Computed values

Within PET-OMat-S (machine-learned potential), intermetallic ZrAu₇ (Fm3̄m, no. 225) is found to have a wavenumber of the lowest-lying optical phonon at the Brillouin zone centre (negative if imaginary) of 48.07 cm⁻¹. Within PET-OMat-S (machine-learned potential), Co₃AgAu₂Sb₆ (cobalt silver gold antimonide) (R3̄, no. 148) is found to have an E_form of -0.09 eV/atom. Within r2SCAN meta-GGA, MnCrB₈ (manganese chromium boride) (P2/m, no. 10) is found to have an E_form of -0.26 eV/atom. Within HSE06 hybrid DFT, BaNbP2 (R-3m) is found to have a V/N of 22.1 A^3/atom. Within DFT (PBEsol), MgMn₂C (magnesium manganese carbide) (R3m, no. 160) is found to have a total magnetic moment per atom of 0.93 μB/atom. intermetallic Mn₂FePtPd₂ (P4mm, no. 99) was studied in mBEEF (remark: not the ground state), where its density of electronic states g(E) within roughly 0.2 eV on either side of the Fermi level equals 0.487 states/eV per atom, its spin polarization P close to the Fermi level equals -46.61 % and its max. atomic spin moment ms equals 4.122 Bohr magnetons. wurtz-stannite Cu₂ZnGeSe₄ (+0.8% biaxial strain in the (100) plane) was studied in r2SCAN meta-GGA, where its ΔE vs. the undeformed cell equals 0.992 meV/atom and its mean in-plane normal stress in the tension-positive convention equals 0.983 GPa. Within LDA (VWN), alpha-SnSe (+1.2% shear strain between [100] and [010]) is found to have an average electron effective mass of 0.19 m_e. Within r2SCAN meta-GGA, intermetallic Pd₄CuIn₅ (P3m1, no. 156) (on the lattice of Ag4CuIn5) is found to have a computed energy gap of 0.00 eV. SrPdAuAsSb (P4/nmm, no. 129) was studied in DFT-LDA, where its density of electronic states g(E) within roughly 0.2 eV on either side of the Fermi level equals 0.349 states/eV per atom. Within DFT (PBEsol), intermetallic FeIr₂Co (Pmmn, no. 59) (-1% biaxial strain in the (001) plane) is found to have a unit-cell parameter a of 4.116 Å, a unit-cell edge length b of 5.257 Å, a c-axis lattice parameter of 4.465 Å, a volumetric mass density of 17.16 g/cm³, a mean distance to the closest neighbouring atom of 2.532 Å and a smallest first-neighbour distance of iron of 2.532 Å. Within SCAN+rVV10, BiPSe3 (P21/m) is found to have a V/N of 25.4 A^3/atom. Within DFT (PBEsol), intermetallic TiPtPb (F4̄3m, no. 216) (on the lattice of HfPtPb) is found to have a GH of 40.36 GPa, a Young's modulus (Voigt–Reuss–Hill average) of 106.5 GPa, a second-order elastic constant C11 of 145.1 GPa, a second-order elastic constant C12 of 74.41 GPa, a second-order elastic constant C44 of 44.10 GPa and a Poisson's ratio (Hill) of 0.319. Sc₄SbTe₃ (Pmm2, no. 25) was studied in WC, where its density of electronic states g(E) within roughly 0.2 eV on either side of the Fermi level equals 0.658 states/eV per atom. Within DFT (PBEsol), Ru2CuNiAl4 (P4mm) is found to have a second-order elastic constant C33 of 213.3 GPa, a second-order elastic constant C44 of 112.6 GPa, a Poisson's ratio (Hill) of 0.307, a longitudinal sound velocity vl (polycrystalline) of 6.364 km s⁻¹, an isotropic aggregate VS of 3.358 km s⁻¹ and a θD from the mean sound velocity of 478.0 K. BaZn2Bi2 (P-3m1) was studied in DFT (PBEsol), where its computed energy gap equals 0.00 eV. Within MACE-MPA-0 (machine-learned potential), Ge₇C (P4̄3m, no. 215) is found to have a wavenumber of the lowest-lying optical phonon at the Brillouin zone centre (negative if imaginary) of 84.67 cm⁻¹. Ca₃RuFe₂O₉ (calcium ruthenium iron oxide) (P4/mmm, no. 123) was studied in PBEsol+SOC, where its total magnetic moment per atom equals 0.49 μB/atom. GaIn₃AlN₅ (gallium indium aluminum nitride) (Imm2, no. 44) was studied in SevenNet-l3i5 (machine-learned potential), where its bulk modulus B equals 144 GPa. intermetallic YAu₄Li₂ (I4/mmm, no. 139) was studied in r2SCAN meta-GGA, where its density of electronic states g(E) within roughly 0.2 eV on either side of the Fermi level equals 0.438 states/eV per atom. SrInAlS₄ (strontium indium aluminum sulfide) (P4/nbm, no. 125) (on the lattice of SrGaAlS4) was studied in r2SCAN meta-GGA, where its directional harmonic mean hole mass ⟨1/mh*⟩⁻¹ equals 1.463 m_e. Within HSE06+D3(BJ), In₂B₄N₃As₃ (Amm2, no. 38) is found to have a computed energy gap of 0.62 eV. Within r2SCAN+rVV10, Ti4InGeN2 (P-6m2) (remark: doubtful: it includes the strain energy of another functional's geometry) is found to have an E_form of -1.31 eV/atom. Nd₂FeCoO₆ (neodymium iron cobalt oxide) (P4/mmm, no. 123) was studied in DFT (PBEsol), where its unit-cell parameter a equals 3.767 Å, its c-axis lattice parameter equals 7.444 Å, its volumetric mass density equals 7.850 g/cm³ and its mean distance to the closest neighbouring atom equals 2.017 Å.